Computed values

1. HfO₂, primary knock-on oxygen atom, monoclinic baddeleyite structure, axes a < b < c, β = 99°, bonded to 3 Hf, 192-atom cell at 0 K, kicked about 3° off the line of one of its bonds, away from that neighbour, 33° from pointing at a bonded neighbour, 112° from the c axis, on a line that passes 1.0 Å from the O atom 2.3 Å ahead, one trajectory after a recoil of 29.7 eV: r2SCAN molecular dynamics final number of hafnium vacancies (V_Hf) 0.00, final number of oxygen vacancies (V_O) 1, total number of atoms left in interstitial, off-lattice or antisite positions 2, like-atom replacement count 0.00, final displacement of the primary knock-on atom 4.0 angstrom